Computed values

Within VASP (PBEsol), sodium-doped Cu2O with a dopant concentration of 10^18 cm⁻³, annealed at 400 °C after growth at 900 °C, an anion share of 0.2 and a hydrogen partial pressure of 10^−2 bar (remark: hydrogen from H2 or its compound with the anion, whichever gives it the lower chemical potential) is found to have an acceptor ionisation energy of 0.145 eV.
magnesium-doped GaN with a dopant concentration of 10^16.5 cm⁻³, annealed at 800 °C after growth at 960 °C, an anion share of 1 and a hydrogen partial pressure of 10^−1 bar was studied in VASP (PBEsol with hybrid band edges) (remark: hydrogen from H2 or its compound with the anion, whichever gives it the lower chemical potential), where its acceptor ionisation energy equals 0.529 eV.